Calculations on a slab model of the (101) surface of CaCl₂ (about 14 Å thick) with TM yield a VBM depth below vacuum of 7.3 eV.

Calculations on the (11-20) surface of CsFeGaF6 [P312] (5.4 Å film) with r²SCAN+rVV10 yield a VBM depth below vacuum of 3.7 eV.

With LDA, we obtain for a free-standing 2D crystal of Pt₃Se₄Te₂ (remark: doubtful) a VBM depth below vacuum of 5.2 eV.

With LAK, we obtain for a neutral P-on-As antisite in a sheet of AsP₅ (30-atom cell) (remark: doubtful) a VBM depth below vacuum of 5.4 eV.